According to PBEsol on rescaled r²SCAN geometries, a free-standing 0.59 nm thick (101) film of MoSi2 (space group I4/mmm) (6 atomic layers, both faces Si-terminated and cut 0.99 Å above the next Mo layer, with 7.4 F atoms/nm² adsorbed in an ordered layer on the top face, 300 K, current along [010]) (remark: not checked against measurements) has a ballistic electrical conductance per unit width with a rigid -0.2 eV shift of the Fermi level of 3.17 G₀/nm, a ballistic electrical conductance per unit width with a rigid -0.1 eV shift of the Fermi level of 3.17 G₀/nm, a ballistic electrical conductance per unit width with a rigid +0.1 eV shift of the Fermi level of 3.29 G₀/nm and a ballistic electrical conductance per unit width with a rigid +0.2 eV shift of the Fermi level of 3.43 G₀/nm. At the RPBE on rescaled r²SCAN geometries level, a freestanding 1.48-nm-thick (110)-oriented thin film of cubic AlIr (space group Pm-3m) (7 atomic layers, 300 K, current along [001]) (remark: not checked against measurements) shows a ballistic electrical conductance per unit width with a rigid -0.2 eV shift of the Fermi level of 12.4 G₀/nm, a ballistic electrical conductance per unit width with a rigid -0.1 eV shift of the Fermi level of 11.8 G₀/nm, a ballistic electrical conductance per unit width with a rigid +0.1 eV shift of the Fermi level of 10.3 G₀/nm and a ballistic electrical conductance per unit width with a rigid +0.2 eV shift of the Fermi level of 9.22 G₀/nm. At the RPBE on rescaled r²SCAN geometries level, a freestanding 1.71-nm-thick (0001)-oriented thin film of hexagonal Ru (elemental ruthenium) (space group P6_3/mmc) (8 atomic layers, with 7.9 F atoms/nm² adsorbed in an ordered layer on the top face, 300 K, current along [11-20]) (remark: not checked against measurements) shows a ballistic Landauer conductance per width of 28.5 G₀/nm, a ballistic conductance per unit cross-sectional area of 1.28 ×10¹⁵ S/m², a ratio of ballistic conductance per cross-sectional area to that of the bulk of 0.892, a σ/σ_bulk (same constant τ) of 0.674 and a fraction of the adsorbate-free film's ballistic conductance along the same lattice direction of 0.859. At the PBEsol + non-self-consistent spin-orbit coupling on rescaled r²SCAN geometries level, a freestanding 0.8-nm-thick (0001)-oriented thin film of hexagonal MoP (molybdenum monophosphide) (space group P-6m2) (5 atomic layers, both faces P-terminated, 300 K, current along [1-100]) (remark: not checked against measurements) shows a ballistic Landauer conductance per width of 8.01 G₀/nm, a ballistic conductance per unit cross-sectional area of 0.786 ×10¹⁵ S/m², a ratio of ballistic conductance per cross-sectional area to that of the bulk of 1.27 and a σ/σ_bulk (same constant τ) of 0.520. At the PBEsol on rescaled r²SCAN geometries level, a freestanding 0.4-nm-thick (111)-oriented thin film of cubic ZrN (zirconium(III) nitride) (space group Fm-3m) (3 atomic layers, both faces Zr-terminated, 300 K, current along [10-1]) (remark: not checked against measurements) shows a ballistic Landauer conductance per width of 6.50 G₀/nm, a ballistic conductance per unit cross-sectional area of 1.28 ×10¹⁵ S/m², a ratio of ballistic conductance per cross-sectional area to that of the bulk of 1.12, a σ/σ_bulk (same constant τ) of 0.479 and a percentage of ballistic conductance carried by majority-spin electrons of 38 %. At the DFT-r2SCAN level, a freestanding 1.78-nm-thick (111)-oriented thin film of cubic Ir (iridium) (space group Fm-3m) (8 atomic layers, with 7.8 N atoms/nm² adsorbed in an ordered layer on the top face, 300 K, current along [1-21]) (remark: not checked against measurements; the adsorbed layer is unstable against desorbing as molecules) shows a ballistic electrical conductance per unit width with a rigid -0.2 eV shift of the Fermi level of 34.4 G₀/nm, a ballistic electrical conductance per unit width with a rigid -0.1 eV shift of the Fermi level of 34.6 G₀/nm, a ballistic electrical conductance per unit width with a rigid +0.1 eV shift of the Fermi level of 33.6 G₀/nm and a ballistic electrical conductance per unit width with a rigid +0.2 eV shift of the Fermi level of 34.4 G₀/nm. According to DFT-r2SCAN, a free-standing 0.19 nm thick (100) film of Rh (space group Fm-3m) (1 atomic layer, 300 K, current along [001]) (remark: not checked against measurements; magnetic here, unlike the bulk, perhaps spuriously) has a ballistic electrical conductance per unit width with a rigid -0.2 eV shift of the Fermi level of 7.25 G₀/nm, a ballistic electrical conductance per unit width with a rigid -0.1 eV shift of the Fermi level of 7.28 G₀/nm, a ballistic electrical conductance per unit width with a rigid +0.1 eV shift of the Fermi level of 6.95 G₀/nm and a ballistic electrical conductance per unit width with a rigid +0.2 eV shift of the Fermi level of 6.81 G₀/nm. According to RPBE on rescaled r²SCAN geometries, a freestanding 1.49-nm-thick (001)-oriented thin film of orthorhombic TiSi2 (titanium disilicide) (space group Fddd) (with a the shortest axis and c the longest, 7 atomic layers, 300 K, current along [100]) (remark: not checked against measurements) has a ballistic Landauer conductance per width of 9.07 G₀/nm, a ballistic conductance per unit cross-sectional area of 0.466 ×10¹⁵ S/m², a ratio of ballistic conductance per cross-sectional area to that of the bulk of 0.705 and a σ/σ_bulk (same constant τ) of 0.485. According to PBEsol on rescaled r²SCAN geometries, a freestanding 3.07-nm-thick (111)-oriented thin film of cubic CoSi2 (cobalt disilicide) (space group Fm-3m) (30 atomic layers, both faces Si-terminated and cut 0.77 Å above the next Co layer, with 8.2 O atoms/nm² adsorbed in an ordered layer on the top face, 300 K, current along [1-21]) (remark: not checked against measurements) has a ballistic Landauer conductance per width of 28.1 G₀/nm, a ballistic conductance per unit cross-sectional area of 0.710 ×10¹⁵ S/m², a ratio of ballistic conductance per cross-sectional area to that of the bulk of 0.867, a σ/σ_bulk (same constant τ) of 0.669 and a fraction of the adsorbate-free film's ballistic conductance along the same lattice direction of 0.931. At the RPBE on rescaled r²SCAN geometries level, a free-standing 0.55 nm thick (100) film of IrSi (space group Pnma) (6 atomic layers, both faces Si-terminated and cut 1.00 Å above the next Ir layer, 300 K, current along [010]) (remark: not checked against measurements) shows a ballistic electrical conductance per unit width with a rigid -0.2 eV shift of the Fermi level of 5.62 G₀/nm, a ballistic electrical conductance per unit width with a rigid -0.1 eV shift of the Fermi level of 5.00 G₀/nm, a ballistic electrical conductance per unit width with a rigid +0.1 eV shift of the Fermi level of 2.03 G₀/nm and a ballistic electrical conductance per unit width with a rigid +0.2 eV shift of the Fermi level of 3.27 G₀/nm. At the DFT-r2SCAN level, a freestanding 3.1-nm-thick (111)-oriented thin film of cubic Cu (copper) (space group Fm-3m) (15 atomic layers, with 9 H atoms/nm² adsorbed in an ordered layer on the top face, 300 K, current along [1-21]) (remark: not checked against measurements) shows a ballistic electrical conductance per unit width with a rigid -0.2 eV shift of the Fermi level of 36.9 G₀/nm, a ballistic electrical conductance per unit width with a rigid -0.1 eV shift of the Fermi level of 36.2 G₀/nm, a ballistic electrical conductance per unit width with a rigid +0.1 eV shift of the Fermi level of 34.8 G₀/nm and a ballistic electrical conductance per unit width with a rigid +0.2 eV shift of the Fermi level of 34.1 G₀/nm. At the DFT-r2SCAN level, a freestanding 0.75-nm-thick (101)-oriented thin film of tetragonal CuAl2 (copper dialuminide) (space group I4/mcm) (12 atomic layers, both faces Al-terminated and cut 0.34 Å above the next Cu layer, 300 K, current along [1-1-1]) (remark: not checked against measurements) shows a ballistic Landauer conductance per width of 6.23 G₀/nm, a ballistic conductance per unit cross-sectional area of 0.644 ×10¹⁵ S/m², a ratio of ballistic conductance per cross-sectional area to that of the bulk of 0.675 and a σ/σ_bulk (same constant τ) of 0.493. At the DFT-r2SCAN level, a freestanding 0.62-nm-thick (110)-oriented thin film of cubic RuSi (ruthenium monosilicide) (space group Pm-3m) (3 atomic layers, 300 K, current along [1-10]) (remark: not checked against measurements) shows a ballistic electrical conductance per unit width with a rigid -0.2 eV shift of the Fermi level of 6.96 G₀/nm, a ballistic electrical conductance per unit width with a rigid -0.1 eV shift of the Fermi level of 6.83 G₀/nm, a ballistic electrical conductance per unit width with a rigid +0.1 eV shift of the Fermi level of 6.39 G₀/nm and a ballistic electrical conductance per unit width with a rigid +0.2 eV shift of the Fermi level of 5.81 G₀/nm. At the PBEsol on rescaled r²SCAN geometries level, a freestanding 4.12-nm-thick (0001)-oriented thin film of hexagonal WC (tungsten monocarbide) (space group P-6m2) (29 atomic layers, both faces W-terminated, 300 K, current along [1-100]) (remark: not checked against measurements) shows a ballistic electrical conductance per unit width with a rigid -0.2 eV shift of the Fermi level of 22.3 G₀/nm, a ballistic electrical conductance per unit width with a rigid -0.1 eV shift of the Fermi level of 19.7 G₀/nm, a ballistic electrical conductance per unit width with a rigid +0.1 eV shift of the Fermi level of 15.8 G₀/nm and a ballistic electrical conductance per unit width with a rigid +0.2 eV shift of the Fermi level of 13.6 G₀/nm. According to DFT-r2SCAN, a free-standing 0.88 nm thick (0001) film of NbSi2 (space group P6222) (4 atomic layers, 300 K, current along [11-20]) (remark: not checked against measurements) has a ballistic Landauer conductance per width of 7.07 G₀/nm, a ballistic conductance per unit cross-sectional area of 0.623 ×10¹⁵ S/m², a ratio of ballistic conductance per cross-sectional area to that of the bulk of 1.74 and a σ/σ_bulk (same constant τ) of 1.49. According to DFT-r2SCAN, a free-standing 1.14 nm thick (110) film of WSi2 (space group I4/mmm) (5 atomic layers, 300 K, current along [1-1-1]) (remark: not checked against measurements) has a ballistic Landauer conductance per width of 5.90 G₀/nm, a ballistic conductance per unit cross-sectional area of 0.402 ×10¹⁵ S/m², a ratio of ballistic conductance per cross-sectional area to that of the bulk of 2.64 and a σ/σ_bulk (same constant τ) of 1.35. According to PBEsol on rescaled r²SCAN geometries, a freestanding 0.7-nm-thick (110)-oriented thin film of cubic Nb (columbium) (space group Im-3m) (3 atomic layers, 300 K, current along [001]) (remark: not checked against measurements) has a ballistic electrical conductance per unit width with a rigid -0.2 eV shift of the Fermi level of 16.7 G₀/nm, a ballistic electrical conductance per unit width with a rigid -0.1 eV shift of the Fermi level of 16.9 G₀/nm, a ballistic electrical conductance per unit width with a rigid +0.1 eV shift of the Fermi level of 15.4 G₀/nm and a ballistic electrical conductance per unit width with a rigid +0.2 eV shift of the Fermi level of 14.9 G₀/nm. According to DFT-r2SCAN, a freestanding 1.16-nm-thick (100)-oriented thin film of tetragonal TaP (tantalum monophosphide) (space group I4_1md) (7 atomic layers, 300 K, current along [001]) (remark: not checked against measurements; magnetic here, unlike the bulk, perhaps spuriously) has a ballistic Landauer conductance per width of 1.78 G₀/nm, a ballistic conductance per unit cross-sectional area of 0.119 ×10¹⁵ S/m², a ratio of ballistic conductance per cross-sectional area to that of the bulk of 5.05, a σ/σ_bulk (same constant τ) of 3.46 and a percentage of ballistic conductance carried by majority-spin electrons of 59 %. At the RPBE on rescaled r²SCAN geometries level, a freestanding 2.36-nm-thick (111)-oriented thin film of cubic Al3Sc (scandium trialuminide) (space group Pm-3m) (10 atomic layers, 300 K, current along [1-21]) (remark: not checked against measurements) shows a ballistic electrical conductance per unit width with a rigid -0.2 eV shift of the Fermi level of 12.8 G₀/nm, a ballistic electrical conductance per unit width with a rigid -0.1 eV shift of the Fermi level of 11.8 G₀/nm, a ballistic electrical conductance per unit width with a rigid +0.1 eV shift of the Fermi level of 10.7 G₀/nm and a ballistic electrical conductance per unit width with a rigid +0.2 eV shift of the Fermi level of 10.3 G₀/nm. At the DFT-r2SCAN level, a freestanding 0.66-nm-thick (100)-oriented thin film of cubic CoSi (cobalt monosilicide) (space group P2_13) (12 atomic layers, both faces Co/Si-terminated and cut 0.87 Å above the next Co/Si layer, 300 K, current along the less conductive in-plane <100> axis) (remark: not checked against measurements; magnetic here, unlike the bulk, perhaps spuriously; functionals differ widely on its moments) shows a ballistic Landauer conductance per width of 3.21 G₀/nm, a ballistic conductance per unit cross-sectional area of 0.378 ×10¹⁵ S/m², a ratio of ballistic conductance per cross-sectional area to that of the bulk of 5.75, a σ/σ_bulk (same constant τ) of 8.96 and a percentage of ballistic conductance carried by majority-spin electrons of 64 %. According to PBEsol + non-self-consistent spin-orbit coupling on rescaled r²SCAN geometries, a freestanding 0.59-nm-thick (001)-oriented thin film of tetragonal NbAs (niobium monoarsenide) (space group I4_1md) (4 atomic layers, unlike faces with the top one Nb-terminated, with 8.3 O atoms/nm² adsorbed in an ordered layer on the top face, 300 K, current along the less conductive in-plane <100> axis) (remark: not checked against measurements) has a ballistic electrical conductance per unit width with a rigid -0.2 eV shift of the Fermi level of 3.40 G₀/nm, a ballistic electrical conductance per unit width with a rigid -0.1 eV shift of the Fermi level of 2.94 G₀/nm, a ballistic electrical conductance per unit width with a rigid +0.1 eV shift of the Fermi level of 3.18 G₀/nm and a ballistic electrical conductance per unit width with a rigid +0.2 eV shift of the Fermi level of 3.34 G₀/nm. According to RPBE on rescaled PBEsol geometries, a freestanding 0.2-nm-thick (110)-oriented thin film of cubic CoAl (cobalt monoaluminide) (space group Pm-3m) (1 atomic layer, 300 K, current along [001]) (remark: not checked against measurements) has a ballistic Landauer conductance per width of 2.40 G₀/nm, a ballistic conductance per unit cross-sectional area of 0.914 ×10¹⁵ S/m², a ratio of ballistic conductance per cross-sectional area to that of the bulk of 1.96, a σ/σ_bulk (same constant τ) of 1.75 and a percentage of ballistic conductance carried by majority-spin electrons of 56 %. At the PBEsol + non-self-consistent spin-orbit coupling on rescaled r²SCAN geometries level, a freestanding 2.32-nm-thick (110)-oriented thin film of cubic RuAl (ruthenium monoaluminide) (space group Pm-3m) (11 atomic layers, 300 K, current along [001]) (remark: not checked against measurements; functionals differ widely on its moments) shows a ballistic Landauer conductance per width of 34.7 G₀/nm, a ballistic conductance per unit cross-sectional area of 1.16 ×10¹⁵ S/m², a ratio of ballistic conductance per cross-sectional area to that of the bulk of 0.919 and a σ/σ_bulk (same constant τ) of 0.743. At the RPBE on rescaled r²SCAN geometries level, a freestanding 0.43-nm-thick (100)-oriented thin film of cubic NiAl (nickel monoaluminide) (space group Pm-3m) (3 atomic layers, both faces Al-terminated, 300 K, current along [011]) (remark: not checked against measurements) shows a ballistic Landauer conductance per width of 8.01 G₀/nm, a ballistic conductance per unit cross-sectional area of 1.42 ×10¹⁵ S/m², a ratio of ballistic conductance per cross-sectional area to that of the bulk of 1.42 and a σ/σ_bulk (same constant τ) of 1.41.